## Σ9 [1-10] ATGB with (552) and (-1-12) boundary planes in Ir (fcc)
DFT-PBEsol results
remark: not checked against measurements; the cut leaves faces that lie above the crystal's plain ones
interfacial work of separation: 5.07 J/m^2

## Σ41 (910)[001] symmetric tilt grain boundary in fcc Cu
DFT-PBEsol results
remark: not checked against measurements; may depend on the cell's size
interfacial work of separation: 3.06 J/m^2

## twin boundary on the (31-44) plane of WC-structure WC
DFT-PBEsol results
remark: not checked against measurements
interfacial work of separation: 4.91 J/m^2

## Σ59 (7-13)[11-2] symmetric tilt grain boundary in CsCl-type RuAl
RPBE results
remark: not checked against measurements; may depend on the cell's size
interfacial work of separation: 3.11 J/m^2

## Σ77 (645)[11-2] symmetric tilt grain boundary in fcc Al
DFT-PBEsol results
remark: not checked against measurements
interfacial work of separation: 1.62 J/m^2

## interface between two C11b MoSi<sub>2</sub>(110) slabs with an interlayer of 2.8 O atoms per nm², listed in order from bottom to top, close-packed rows aligned in plane
RPBE results
remark: the same calculation in r2SCAN missed its lab check; an idealized interface
separation energy per unit area at the weakest plane: 2.30 J/m^2

## the Σ37 (610)[001] symmetric tilt grain boundary in CsCl-type NiAl
DFT (r2SCAN) results
remark: not checked against measurements
interfacial work of separation: 3.81 J/m^2

## the Σ7 (321)[-111] symmetric tilt grain boundary in rock-salt TaC
DFT-PBEsol results
remark: not checked against measurements
interfacial work of separation: 4.18 J/m^2